Computed values

## NbNaS2 (space group P63/mmc)
GGA-PBE results
total magnetic moment per atom: 0.0 μB/atom

## Rb2TlCrF6 (space group Fm-3m)
r2SCAN+U results
total magnetic moment per atom: 0.0 μB/atom